Compound	System	Functional	Remark	Shortest vacancy–Sc distance after geometry optimization [Å]	Shortest vacancy–Ir distance after geometry optimization [Å]	Shortest vacancy–Al distance after geometry optimization [Å]	Relaxed N–Ir nearest-neighbor distance of the moved N [Å]
short-circuited metal-insulator-metal stack (metal: Ir(111), insulator: wurtzite Al0.67Sc0.33N(0001))	8 cation planes thick, ordered alloy with zigzag chains of the rarer cation, fcc Ir strained to fit the film, abrupt single-domain model, polarized from bottom to top, with one N moved from the film's outermost layer into the electrode at the top interface, one per 55 Å², neutral cell	r²SCAN+rVV10	not checked against measurements	2.22	2.09	2.02	1.97